DFT results

Crystal & Symmetry & System & Method & Result \\
\hline
Al$_3$P$_2$As & P3m1, trigonal & ε$_{biax}$ = +2.25% in the (10$\bar{1}$0) plane & PET-MAD-S 1.6 (machine-learned potential) & energy relative to the unstrained cell 10.47 meV/atom; mean in-plane stress, positive in tension 3.363 GPa \\
Hf3Zr2N5 & C2/m & +4.5% biaxial strain in the (001) plane, other dimensions held & SevenNet-l3i5 (machine-learned potential) & energy relative to the unstrained cell 81.53 meV/atom; mean in-plane stress, positive in tension 21.57 GPa \\
Ga5PAs4 & R3m & -1% biaxial strain in the (0001) plane & GFN1-xTB (tight binding) & energy relative to the unstrained cell 1.935 meV/atom; mean in-plane stress, positive in tension -1.324 GPa \\
WMo3Te8 & Pmm2 & +4.5% shear strain between [010] and [001] & rev-vdW-DF2 & energy relative to the unstrained cell 3.166 meV/atom; shear stress 0.827 GPa \\
InGa5As6 & P3m1 & -3% uniaxial strain along [0001], other dimensions held & MACE-MPA-0+D3(BJ) (machine-learned potential) & energy relative to the unstrained cell 10.58 meV/atom; uniaxial stress, positive in tension -4.868 GPa \\
AlInO$_3$ & R3c, rhombohedral & ε$_{biax}$ = -1.6% in the (0001) plane & PET-OMAD-S (machine-learned potential) & energy relative to the unstrained cell 7.384 meV/atom; mean in-plane stress, positive in tension -7.398 GPa \\
SnSi3 & P-4m2 & +1.8% shear strain between [100] and [001] & optB88-vdW & energy relative to the unstrained cell 1.407 meV/atom; shear stress 1.042 GPa \\
Li4Mg & C2/m & +3% biaxial strain in the (001) plane, other dimensions held & MACE-MPA-0 (machine-learned potential) & energy relative to the unstrained cell 5.667 meV/atom; mean in-plane stress, positive in tension 1.404 GPa \\
GeBi$_2$Te$_4$ & - & two-dimensional structure, uniaxially strained by +2% along a shortest lattice vector, transverse dimensions unchanged & PET-MAD-S 1.6 (machine-learned potential) & energy relative to the unstrained cell 2.155 meV/atom; uniaxial stress, positive in tension 1.450 N/m \\
naquite (iron monosilicide) & - & uniaxial strain ∥ [111]: +1.6%, transverse dimensions constant & DFT-PBEsol & energy relative to the unstrained cell 3.681 meV/atom; uniaxial stress, positive in tension 6.947 GPa \\
SiO2 & P6222 & -2.25% uniaxial strain along [0001], other dimensions held & non-SCC DFTB (tight binding) & energy relative to the unstrained cell 4.460 meV/atom; uniaxial stress, positive in tension -4.903 GPa \\
CoNi$_2$Si$_6$ & I4/mmm, tetragonal & +4.5% shear deformation between [001] and [100] & PET-OMAD-S (machine-learned potential) & energy relative to the unstrained cell 6.964 meV/atom; shear stress 3.868 GPa \\
silicon dicarbide (SiC$_2$) & P$\bar{3}$m1, trigonal & +1% biaxial strain in (0001), no Poisson relaxation & DFT-r2SCAN & energy relative to the unstrained cell 3.124 meV/atom; mean in-plane stress, positive in tension 5.837 GPa \\
silver antimony sulfide (AgSbS$_2$) & Pmmm, orthorhombic & +2.4% biaxial strain in (001), no Poisson relaxation & PET-OMat-S (machine-learned potential) & energy relative to the unstrained cell 7.624 meV/atom; mean in-plane stress, positive in tension 1.908 GPa \\
Ni & Fm-3m & +1.5% shear strain between [110] and [001] & ADP (force field) & energy relative to the unstrained cell 0.992 meV/atom; shear stress 1.944 GPa \\
Li$_4$BaN$_2$ & I4$_1$/amd, tetragonal & ε$_{biax}$ = +0.5% in the (110) plane & PET-OMat-S (machine-learned potential) & energy relative to the unstrained cell 0.183 meV/atom; mean in-plane stress, positive in tension 0.401 GPa \\
Bi6Te5Se & P3m1 & +1% uniaxial strain along [1-100] & GFN1-xTB (tight binding) & energy relative to the unstrained cell 0.329 meV/atom; uniaxial stress, positive in tension 0.334 GPa \\
2H delafossite copper gallium oxide & - & ε$_{biax}$ = +1.5% in the (0001) plane & DFT-PBE & energy relative to the unstrained cell 3.667 meV/atom; mean in-plane stress, positive in tension 3.648 GPa \\
γ-lithium aluminate & - & +1% biaxial strain in (001), no Poisson relaxation & rigid-ion Morse (force field) & energy relative to the unstrained cell 1.454 meV/atom; mean in-plane stress, positive in tension 2.278 GPa \\
In2GaN3 & Cm & +2.4% uniaxial strain along [001], other dimensions held & GFN1-xTB (tight binding) & energy relative to the unstrained cell 3.567 meV/atom; uniaxial stress, positive in tension 2.980 GPa \\
InAl2GaO6 & R3 & +3% biaxial strain in the (0001) plane & DFT-r2SCAN & energy relative to the unstrained cell 26.64 meV/atom; mean in-plane stress, positive in tension 14.16 GPa \\
W4Se5Te3 & P3m1 & -1.5% uniaxial strain along [1-100] & PET-OMat-S+D3(BJ) (machine-learned potential) & energy relative to the unstrained cell 2.294 meV/atom; uniaxial stress, positive in tension -2.327 GPa \\
cubic silver oxide & Pn$\bar{3}$m, cubic & -2.4% biaxial strain in (001), no Poisson relaxation & PET-OMAD-S+D3(BJ) (machine-learned potential) & energy relative to the unstrained cell 11.76 meV/atom; mean in-plane stress, positive in tension -4.882 GPa \\
Hf2TiSiO8 & Cmm2 & -1% biaxial strain in the (100) plane & DFT-PBE & energy relative to the unstrained cell 4.064 meV/atom; mean in-plane stress, positive in tension -5.932 GPa \\
SnSi$_2$O$_6$ & C2, monoclinic & ε$_{biax}$ = +1.5% in the (001) plane & PET-OMAD-S (machine-learned potential) & energy relative to the unstrained cell 1.033 meV/atom; mean in-plane stress, positive in tension 0.767 GPa \\
SiGe & P6$_3$mc, hexagonal & +4.5% shear deformation between [11$\bar{2}$0] and [1$\bar{1}$00] & Tersoff (force field) & energy relative to the unstrained cell 7.451 meV/atom; shear stress 2.476 GPa \\
Nb$_2$W$_2$Se$_7$Te & Cm, monoclinic & +3% biaxial strain in (100), no Poisson relaxation & PBE+D3(BJ) & energy relative to the unstrained cell 21.72 meV/atom; mean in-plane stress, positive in tension 5.421 GPa \\
Ge$_3$Si$_{11}$ & R3m, rhombohedral & uniaxial strain ∥ [0001]: +1%, transverse dimensions constant & Tersoff (force field) & energy relative to the unstrained cell 1.157 meV/atom; uniaxial stress, positive in tension 1.795 GPa \\
magnesium oxide (MgO) & Fm$\bar{3}$m, cubic & +0.75% [110] uniaxial strain & rigid-ion Morse (force field) & energy relative to the unstrained cell 0.420 meV/atom; uniaxial stress, positive in tension 1.873 GPa \\
V2TaMoO8 & Cmmm & -2.25% uniaxial strain along [100], other dimensions held & SevenNet-l3i5 (machine-learned potential) & energy relative to the unstrained cell 12.08 meV/atom; uniaxial stress, positive in tension -8.981 GPa \\
InAlB$_2$N$_4$ & Pm, monoclinic & +3% biaxial strain in (010), no Poisson relaxation & DFT-PBE & energy relative to the unstrained cell 22.90 meV/atom; mean in-plane stress, positive in tension 11.54 GPa \\
GeSi$_3$O$_8$ & P3, trigonal & ε$_{biax}$ = +1.2% in the (0001) plane & PET-OMAD-S (machine-learned potential) & energy relative to the unstrained cell 0.879 meV/atom; mean in-plane stress, positive in tension 0.712 GPa \\